DFT results

With PET-OMat-S (machine-learned potential), we obtain for tetragonal LaPd₄AlIn (I4̄m2) a bulk modulus of 109 GPa. Calculations on YNi4Sb2 (P42/mnm) with DFT (PBEsol) yield a bulk modulus of 139 GPa. With HSE06 hybrid DFT, we obtain for orthorhombic Ba₂SrCaS₄ (Cmmm) a bulk modulus of 48 GPa. With DFT (PBEsol), we obtain for monoclinic La₂Ir₂Ga₃ (C2/m) a bulk modulus of 109 GPa. With SevenNet-l3i5 (machine-learned potential), we obtain for tetragonal ordered Ta₀.₂Nb₀.₈Mo (P4/mmm) a bulk modulus of 222 GPa. With EAM (force field), we obtain for tetragonal Co₂PtNi (I4/mmm) a bulk modulus of 196 GPa. Calculations on monoclinic La₂AgAs₂S (C2/m) with SevenNet-0 (machine-learned potential) yield a bulk modulus of 58 GPa. With DFT (PBEsol), we obtain for tetragonal V₄Cr₅ (I4/mmm) a bulk modulus of 242 GPa. Calculations on monoclinic Ba₄GeTeI₂ (P2/m) with DFT (PBEsol) yield a bulk modulus of 22 GPa. Calculations on tetragonal PtAuCuIn (I4̄m2) with PET-OMat-S (machine-learned potential) yield a bulk modulus of 141 GPa. Calculations on tetragonal CdPbP₂ (I4̄2d) with PET-MAD-S 1.6 (machine-learned potential) yield a bulk modulus of 56 GPa. Calculations on monoclinic Rh₂Co₅RuNi₄ (Cm) with SevenNet-0 (machine-learned potential) yield a bulk modulus of 212 GPa. Calculations on KCdFBr2 (P21/m) with SevenNet-0+D3(BJ) (machine-learned potential) yield a bulk modulus of 15 GPa. Calculations on tetragonal Ag₃Cu₂ (P4mm) with DFT (PBEsol) yield a bulk modulus of 132 GPa. With PET-OMat-S+D3(BJ) (machine-learned potential), we obtain for GaSI (Pmn21) a bulk modulus of 17 GPa. With PET-MAD-S 1.6 (machine-learned potential), we obtain for monoclinic W₂SiN (P2) a bulk modulus of 261 GPa. Calculations on Li2CdSiTe2Se2 (C2) with DFT-LDA yield a bulk modulus of 37 GPa. With DFT (PBEsol), we obtain for cubic MgPo (magnesium polonide) (F4̄3m) a bulk modulus of 31 GPa. Calculations on PtPdZn4 (C2/m) with DFT (PBEsol) yield a bulk modulus of 154 GPa. With DFT (PBEsol), we obtain for orthorhombic NbSiC₂ (Pmn2₁) a bulk modulus of 201 GPa. With DFT (PBEsol), we obtain for Ru2IrCo (P-6m2) a bulk modulus of 328 GPa. With MACE-MPA-0 (machine-learned potential), we obtain for Mg6Ir2Ag (P-3m1) a bulk modulus of 84 GPa. Calculations on tetragonal Sc₂ZnAl (P4/mmm) with DFT (PBEsol) yield a bulk modulus of 83 GPa. With SevenNet-l3i5 (machine-learned potential), we obtain for monoclinic LuWN₃ (C2/c) a bulk modulus of 110 GPa. With DFT (PBEsol), we obtain for tetragonal Y₅AgIn₄ (P4/mmm) a bulk modulus of 67 GPa. Calculations on monoclinic Co₂RhPd₁₂ (C2/m) with SevenNet-0 (machine-learned potential) yield a bulk modulus of 166 GPa. With PET-OMat-S (machine-learned potential), we obtain for trigonal Co₇Cu₃ (P3m1) a bulk modulus of 168 GPa. Calculations on tetragonal K₃RbLi₄Te₄ (I4mm) with PET-OMat-S (machine-learned potential) yield a bulk modulus of 19 GPa. With MACE-MPA-0 (machine-learned potential), we obtain for tetragonal BaIrGe (P4/nmm) a bulk modulus of 27 GPa. With PET-MAD-S 1.6 (machine-learned potential), we obtain for LiAgIn4Se6I2 (P1) a bulk modulus of 24 GPa. Calculations on PdPtSi2 (Pmn21) with MACE-MPA-0 (machine-learned potential) yield a bulk modulus of 165 GPa. With GFN1-xTB (tight binding), we obtain for tetragonal Ag₂ZnBr₄ (P4̄2m) a bulk modulus of 14 GPa.